Calculated properties

compound	space group	functional	calculated smallest direct gap [eV]	calculated band-gap energy (incl. SOC) [eV]	calculated minimum direct band gap with spin-orbit coupling [eV]
monoclinic HgPb2O2BrCl	Cm	HSE06	3.47	3.04	3.28